Simulation summary

Q: What does DFT (PBEsol) give for the NiHf3Ge3(001) surface [#12] (non-spin-polarized)?
A: The surface energy σ is 1.7 J/m^2.

Q: What does r2SCAN meta-GGA give for the (010) surface of ZnZrN2 [Pna21]?
A: The surface energy σ is 1.6 J/m^2.

Q: What does r2SCAN meta-GGA give for the SnHgAg2TeSe3(001) surface [#8]?
A: The surface energy σ is 0.2 J/m^2.

Q: What does r2SCAN meta-GGA give for the AlCu2Se3(13-3) surface [#9]?
A: The surface energy σ is 0.5 J/m^2.

Task: estimate the r2SCAN meta-GGA result for the Mo3B2(301) surface [#127].
Answer: surface energy σ 3.1 J/m^2

Q: What does r2SCAN meta-GGA give for the Ga2Ca2Se2S3(001) surface [#1]?
A: The surface energy σ is 0.4 J/m^2.

Task: estimate the r2SCAN+rVV10 result for the ordered Mg0.8Zn0.2O(130) surface [#87].
Answer: surface energy σ 1.2 J/m^2

Q: What does r2SCAN meta-GGA give for the Au4La3(10-10) surface [#148]?
A: The surface energy σ is 0.9 J/m^2.

Q: What does vdW-DF3-opt2 give for the hexagonal Sb2Te(01-11) surface?
A: The surface energy σ is 0.5 J/m^2.

Task: estimate the r2SCAN meta-GGA result for the Si6O11(C4H10N2)(OH)2(201) surface [#15] (remark: perhaps lowered by a distortion).
Answer: surface energy σ 1.2 J/m^2

Task: estimate the r2SCAN meta-GGA result for the (11-1) surface of CaLaGa3OS6 [P21].
Answer: surface energy σ 0.7 J/m^2

Task: estimate the DFT (PBEsol) result for the Ni2Zr4N(210) surface [#227] (non-spin-polarized).
Answer: surface energy σ 2.3 J/m^2

Task: estimate the r2SCAN+rVV10 result for the (101) facet of cesium lead bromide (CsPbBr3) [#62].
Answer: surface energy σ 0.2 J/m^2

Q: What does r2SCAN+rVV10 give for the (110) surface of PrCuGe2 [Cmcm]?
A: The surface energy σ is 1.3 J/m^2.

Q: What does r2SCAN+U+rVV10 give for the (001) surface of CuMn2O5 [C2/c] (remark: may be polar)?
A: The surface energy σ is 1.6 J/m^2.

Q: What does r2SCAN meta-GGA give for the Al31W(111) surface [#221]?
A: The surface energy σ is 1.0 J/m^2.

Q: What does DFT (PBEsol) give for the Zn2Ag9Sr(110) surface [#141]?
A: The surface energy σ is 1.0 J/m^2.

Task: estimate the r2SCAN meta-GGA result for the Sc16Mg7CuO32(210) surface [#215] (remark: may be polar).
Answer: surface energy σ 1.7 J/m^2

Task: estimate the r2SCAN meta-GGA result for the (310) surface of tetragonal Fe2B [I4/mcm].
Answer: surface energy σ 3.0 J/m^2

Task: estimate the r2SCAN meta-GGA result for the (321) surface of Ba2PtTe [Fm-3m].
Answer: surface energy σ 0.4 J/m^2

Q: What does r2SCAN meta-GGA give for the TlHgY2(111) surface [#225]?
A: The surface energy σ is 1.0 J/m^2.

Q: What does r2SCAN meta-GGA give for the MnTiSi2(100) surface [#55]?
A: The surface energy σ is 2.0 J/m^2.

Q: What does r2SCAN meta-GGA give for the V5ZrC6(131) surface [#12]?
A: The surface energy σ is 1.3 J/m^2.

Task: estimate the r2SCAN+rVV10 result for the orthorhombic perovskite praseodymium indate(001) surface.
Answer: surface energy σ 1.5 J/m^2